First-principles data

- Sr₂Ti₃O₈ [C2/m]: hybrid DFT (HSE06) volume 13 Å³/atom
- RhNiCuAl [Pmmm]: optPBE-vdW lowest optical phonon at the zone centre (negative if imaginary) 75.54 cm⁻¹
- Mo₂Si₃ [P4̄c2]: DFT-PBEsol energy of formation -0.2 eV/atom
- Nb5V2 [R-3m]: DFT (r2SCAN) density 8.048 g/cm³, mean distance to the nearest neighbour 2.700 Å, lattice constant a 4.568 Å, lattice constant c 19.41 Å, mean distance from the V site to its 8 nearest neighbours 2.762 Å
- VZnCd2 [P4/mmm]: DFT-PBEsol density of states within about 0.4 eV of the Fermi level 0.692 states/eV per atom
- AgPbOBr [P4/nmm]: DFT (r2SCAN) (remark: doubtful: it includes the strain energy of another functional's geometry) energy of formation -0.8 eV/atom
- Ta₂AlC MAX phase: DFT (r2SCAN) lattice constant a 3.075 Å, lattice constant c 13.93 Å, density 11.67 g/cm³, mean distance to the nearest neighbour 2.344 Å; vs expt.: a = 3.07, c = 13.8 Å (MAX phase), density 11.46 g/cm³
- ZnSbP [R3m]: DFT-PBEsol elastic constant C13 54.69 GPa, elastic constant C33 135.6 GPa, elastic constant C44 32.93 GPa, Poisson's ratio (Hill average) 0.334, longitudinal speed of sound in a polycrystal 4.280 km/s, transverse speed of sound in a polycrystal 2.138 km/s